Computed values

We ran B3LYP-D4/C-PCM on the first intermediate in the H3PO4-assisted hydrolysis of the Si-N bond of the silicon nitride cluster model Si(NH2)(OH)2-NH2 in aqueous solution (3 further explicit waters, etchant at 1 mol/L, associative path; at this point: adduct) and found that its Si–N(leaving group) distance is 1.950 Å.
We ran r2SCAN+rVV10 on zinc- and molybdenum-codoped wurtzite GaN, with 12.5% and 4.17% of cation sites occupied, respectively (stress-free, one quasi-random Ga40Zn6Mo2N48 cell, single domain) (remark: not checked against measurements) and found that its piezoelectric tensor element e33 is 0.82 C/m², its piezoelectric tensor element e31 is -0.42 C/m², its piezoelectric tensor element e15 is -0.25 C/m² and its e31,f piezoelectric coefficient of a substrate-clamped film is -0.65 C/m².
When the reaction aniline → C6H6N* + H* (by C-H scission) on clean copper (100) surface (1.01 nm² cell, gas at 10 Pa) is calculated with transition-state theory on optB88-vdW//r2SCAN+rVV10 (remark: r2SCAN+rVV10 missed its lab check on sticking probabilities; with estimated vibrations), the log10 of the forward rate constant from the adsorbed state (s⁻¹) at 250 °C is 1.3.
We ran r2SCAN+rVV10 on MoCl5 adsorbed on Si(100)-(2×1), with one H on each dimer atom (coverage 0.85 per nm², intact) (remark: not checked against measurements; the gap nearly closes, so it's sensitive to the cell and method) and found that its electronic adsorption energy ΔE_ads, exothermic negative is -0.74 eV.
When the gas-phase reaction Pt(acac)2 + HF → PtF(acac) + Hacac (acac: acetylacetonato) is calculated with transition-state theory on ωB97M-V//PBE0-D3(BJ) (remark: not checked against measurements; the saddle lies below the separated products; a lower saddle may have been missed; the barrier from the reactants' complex may be much higher), the log10(k′/s⁻¹), with k′ the pseudo-first-order rate constant at 100 Pa co-reactant and 200 °C is -9.9, the log10(k′/s⁻¹), with k′ the pseudo-first-order rate constant at 100 Pa co-reactant and 300 °C is -6.3 and the log10(k′/s⁻¹), with k′ the pseudo-first-order rate constant at 100 Pa co-reactant and 400 °C is -4.3.
We ran RPBE ΔSCF on r2SCAN+rVV10 geometries on a Hf atom (in Cl3Hf; bonded to 3 Cl, and to 3 N of the surface) of the adsorbed product of the step N-H* + HfCl4 → N-HfCl3* + HCl on θ-TaN(0001), with a full layer of NH in the places of the next N (coverage 1.12 per nm²) (remark: its lab check passed, but had no case like this; an idealized termination; the slab is probably too thin, so it may be 0.4 eV off; its calibration, in a metal, may not carry over; the product may have lower forms; less sure for a transition metal in a compound) and found that its EB(Hf 4f7/2) (EF = 0, calibrated to one experimental line) is 15.47 eV.
We ran rev-vdW-DF2//r2SCAN+rVV10 on the reaction La(NMe2)* + 2 F* → La vacancy + LaF2(NMe2)(g) at a top La atom (originally bonded to 9 F) on LaF3(0001) facet (1.33 nm² cell) (remark: not checked against measurements) and found that its E_des(etch product) is 5.03 eV.
We ran RPBE//rev-vdW-DF2 on adsorbed CH3CH2CHC on the silicon-terminated (210) surface of TiSi (indexed with b < c < a) (remark: the same calculation in rev-vdW-DF2 missed its lab check) and found that its formation energy referenced to gas-phase CH4 and H2 is 4.58 eV.
We ran harmonic transition-state theory on rev-vdW-DF2 on the dissociation step *Al(CH3)2Cl → *Al(CH3)Cl + *CH3 on the (110) facet of NiAl terminated by both Al and Ni (remark: this method missed its lab check on barriers) and found that its log10 of the forward rate coefficient in s⁻¹ at 200 °C is 9.7, its log10 of the forward rate coefficient in s⁻¹ at 300 °C is 10.2, its log10 of the forward rate coefficient in s⁻¹ at 400 °C is 10.6, its base-10 logarithm of the per-site reverse rate constant in s⁻¹ at 300 °C and unit coverages is 10.6 and its log10 of the reaction probability per incident gas molecule at 300 °C is 0.0.
We ran r2SCAN+rVV10//rev-vdW-DF2 on CH3C(CH3)CH3* dissociation to CH3C(CH2)CH3* + H* at the (0001) surface of ruthenium (remark: the same calculation in rev-vdW-DF2 missed its lab check; the saddle is mainly another motion than the bond's breaking) and found that its activation energy (Ea) relative to the adsorbed reactant state is 0.37 eV.
When polar o-HfO2 with 9.38% of the cations replaced by Ni and 4.69% of the O sites left vacant as compensation (stress-free, one quasi-random Hf29Ni3O61 cell, uniform polarization reversal through the tetragonal structure) is calculated with r2SCAN+rVV10 (remark: an electronic state is unsure), the transition-state volume per cation is 32.76 Å^3 and the calculated band gap (at the transition state) is 1.40 eV.
When In–O bond cleavage in InF2(H2O)-OIn(OH)2(H2O) (a cluster model of In2O3) by HCl in aqueous solution (3 further explicit waters, etchant at 1 mol/L, its parts already together, a path on which the metal first binds the new group) is calculated with LC-ωPBE-D3(BJ)/SMD//B3LYP-D4 (remark: this method missed its lab check; the change with temperature is unreliable; the metal has fewer neighbors than in many solids, so may react far more easily than its film; the metal may hold too few waters; ωB97M-V's barriers on metals are below measured ones; forms with a further bridge, which can be much lower, were left out), the log10(k_Eyring/s⁻¹) per bond at 80 °C with 1 mol/L pre-associated etchant is 5.3.